Calculated properties

Crystal	Case	Functional	Remark	C_Q(¹⁷O) [MHz]
amorphous phase of InGaZnO4 (3 K/ps quench)	O atom (bonded to 1 In, 1 Ga and 1 Zn; 2.96 Å from the defect) at interstitial H (charge +1; as a hydroxyl; nearest metals Zn at 2.4 Å, In at 2.6 Å, In at 2.7 Å, In at 2.8 Å and In at 2.8 Å)	HSE06 on r2SCAN geometries	such values missed their lab check; a learned potential made the glass	5.62